Crystal & Space group & Theory & Result \\
\hline
SmPd3S4 & Pm-3n & DFT (r2SCAN) & crystallographic density D_x 6.58 g/cm^3; decomposition energy (negative if stable) -21 meV per atom; density of states at the Fermi level 0.43 per eV per atom \\
MgHf3N4 & Pm-3m, #221 & DFT-PBEsol & crystallographic density D_x 11.47 g/cm^3; decomposition energy (negative if stable) -17 meV per atom; density of states at the Fermi level 0.15 per eV per atom \\
NiPdTe & Pnma, #62 & DFT-PBEsol & crystallographic density D_x 10.01 g/cm^3; decomposition energy (negative if stable) 1 meV per atom; density of states at the Fermi level 0.48 per eV per atom \\
HfZn2Ge & P4/mmm, #123 & DFT (r2SCAN) & crystallographic density D_x 9.88 g/cm^3; decomposition energy (negative if stable) 36 meV per atom; cohesive energy of the solid 3.62 eV/atom; density of states at the Fermi level 0.34 per eV per atom \\
Th2OsGe & P21/m & r2SCAN+rVV10 & crystallographic density D_x 12.28 g/cm^3; decomposition energy (negative if stable) 9 meV per atom; cohesive energy of the solid 6.93 eV/atom; density of states at the Fermi level 0.61 per eV per atom \\
SrLuCuS3 & Cmcm, #63 & r2SCAN+rVV10 & crystallographic density D_x 5.62 g/cm^3; decomposition energy (negative if stable) -51 meV per atom; cohesive energy of the solid 5.24 eV/atom \\
Ra3Al5 & P63/mmc, #194 & DFT (r2SCAN) & crystallographic density D_x 5.25 g/cm^3; decomposition energy (negative if stable) -16 meV per atom; cohesive energy of the solid 2.98 eV/atom; density of states at the Fermi level 0.42 per eV per atom \\
Sc8OsIn23 & P4/mmm, #123 & DFT (r2SCAN) & crystallographic density D_x 7.51 g/cm^3; decomposition energy (negative if stable) 31 meV per atom; cohesive energy of the solid 3.35 eV/atom; density of states at the Fermi level 0.44 per eV per atom \\
RbNb6S8 & P-3, #147 & DFT (r2SCAN) & crystallographic density D_x 5.35 g/cm^3; decomposition energy (negative if stable) -67 meV per atom; cohesive energy of the solid 5.56 eV/atom; density of states at the Fermi level 0.14 per eV per atom \\
GeNb3Te6 & Pnma, #62 & r2SCAN+rVV10 & crystallographic density D_x 6.96 g/cm^3; decomposition energy (negative if stable) -1 meV per atom; cohesive energy of the solid 4.49 eV/atom; density of states at the Fermi level 0.32 per eV per atom \\
SrRhGe3 & I4mm & DFT (r2SCAN) & crystallographic density D_x 6.75 g/cm^3; decomposition energy (negative if stable) -7 meV per atom; cohesive energy of the solid 4.38 eV/atom; density of states at the Fermi level 0.33 per eV per atom \\
BaTl8 & I4/mmm, #139 & r2SCAN+rVV10 & crystallographic density D_x 10.91 g/cm^3; decomposition energy (negative if stable) 10 meV per atom; cohesive energy of the solid 2.51 eV/atom; density of states at the Fermi level 0.49 per eV per atom \\